Q: What does DFT-r2SCAN give for tetragonal MgNiIn5 (P4/mmm, #123)?
A: The unscreened plasma frequency is 6.94 eV, the rms band velocity at the Fermi level is 9.51 ×10⁵ m/s, the product of resistivity and mean free path is 10.4 ×10⁻¹⁶ Ω m², the lowest plasma frequency ωp is 6.83 eV, the Drude plasma energy (maximum over directions) is 6.99 eV and the ρ × λ (best axis) is 10.2 ×10⁻¹⁶ Ω m².

Q: What does r²SCAN+rVV10 give for Bi2Ge3S6 (R3m)?
A: The unscreened plasma frequency is 1.34 eV, the rms band velocity at the Fermi level is 3.13 ×10⁵ m/s, the product of resistivity and mean free path is 85.9 ×10⁻¹⁶ Ω m², the lowest plasma frequency ωp is 0.57 eV, the Drude plasma energy (maximum over directions) is 1.60 eV and the ρ × λ (best axis) is 61.1 ×10⁻¹⁶ Ω m².

Q: What does DFT-r2SCAN give for tetragonal Pd7AuGa2 (I4/mmm, #139)?
A: The unscreened plasma frequency is 5.12 eV, the rms band velocity at the Fermi level is 6.61 ×10⁵ m/s, the product of resistivity and mean free path is 14.0 ×10⁻¹⁶ Ω m², the lowest plasma frequency ωp is 4.44 eV, the Drude plasma energy (maximum over directions) is 5.42 eV and the ρ × λ (best axis) is 12.6 ×10⁻¹⁶ Ω m².

Q: What does DFT-r2SCAN give for VRu6Ga5 (Immm)?
A: The unscreened plasma frequency is 3.90 eV, the rms band velocity at the Fermi level is 3.42 ×10⁵ m/s, the product of resistivity and mean free path is 13.0 ×10⁻¹⁶ Ω m², the lowest plasma frequency ωp is 3.02 eV, the Drude plasma energy (maximum over directions) is 4.44 eV and the ρ × λ (best axis) is 11.2 ×10⁻¹⁶ Ω m².

Task: estimate the r²SCAN+rVV10 result for tetragonal La4Sb2O (I4/mmm, #139).
Answer: unscreened plasma frequency 2.88 eV, rms band velocity at the Fermi level 3.57 ×10⁵ m/s, product of resistivity and mean free path 23.3 ×10⁻¹⁶ Ω m², lowest plasma frequency ωp 2.26 eV, Drude plasma energy (maximum over directions) 3.15 eV and ρ × λ (best axis) 20.9 ×10⁻¹⁶ Ω m²

Task: estimate the DFT-r2SCAN result for orthorhombic Ba2CaPd (Pnna, #52).
Answer: unscreened plasma frequency 1.38 eV, rms band velocity at the Fermi level 2.90 ×10⁵ m/s, product of resistivity and mean free path 81.2 ×10⁻¹⁶ Ω m², lowest plasma frequency ωp 1.18 eV, Drude plasma energy (maximum over directions) 1.64 eV and ρ × λ (best axis) 54.5 ×10⁻¹⁶ Ω m²

Task: estimate the DFT-r2SCAN result for LaSc4Ga5 (P4/mmm).
Answer: unscreened plasma frequency 3.28 eV, rms band velocity at the Fermi level 4.46 ×10⁵ m/s, product of resistivity and mean free path 22.4 ×10⁻¹⁶ Ω m², lowest plasma frequency ωp 1.68 eV, Drude plasma energy (maximum over directions) 3.84 eV and ρ × λ (best axis) 16.5 ×10⁻¹⁶ Ω m²

Q: What does DFT-r2SCAN give for CaIr4Zn8 (I4/mmm)?
A: The unscreened plasma frequency is 5.68 eV, the rms band velocity at the Fermi level is 7.89 ×10⁵ m/s, the product of resistivity and mean free path is 12.6 ×10⁻¹⁶ Ω m², the lowest plasma frequency ωp is 4.63 eV, the Drude plasma energy (maximum over directions) is 6.14 eV and the ρ × λ (best axis) is 11.1 ×10⁻¹⁶ Ω m².